DFT results

- barium pyrovanadate (C2/m, No. 12): DFT (r2SCAN) formation energy -2.99 eV per atom
- Y2SiGeO7 (P43): LAK (remark: doubtful: it includes the strain energy of another functional's geometry) formation energy -3.23 eV per atom
- Sc3As2S (Immm): PET-MAD-S 1.6 (machine-learned potential) formation energy -1.80 eV per atom
- Al$_2$C (P6$_3$/mmc, No. 194): DFT (r2SCAN) formation energy -0.11 eV per atom